Calculated properties

Compound & Space group & System & Method & Remark & Result \\
\hline
AlIrTiCa & P4/nmm & - & DFT-LDA & doubtful: it includes the strain energy of another functional's geometry & formation energy per atom -0.34 eV per atom \\
Mn2Co3NiAu2N & Fmm2 & -2.25% biaxial strain in the (001) plane, other dimensions held & DFT (PBEsol) & - & total magnetic moment per atom 1.06 μB per atom \\
ordered Mg₁.₇₅Cd₀.₂₅Si & P4̄3m & - & B3PW91 & - & calculated Eg 0.40 eV \\
Mn₂YB₆ & Immm & - & SevenNet-l3i5 (machine-learned potential) & - & Voigt–Reuss–Hill shear modulus 114.5 GPa; E_Hill 292.1 GPa; Poisson's ratio (Voigt–Reuss–Hill average) 0.275; isotropic aggregate VP 8.352 km/s; aggregate shear-wave velocity VS 4.649 km/s; Debye temperature from elastic constants 736.1 K \\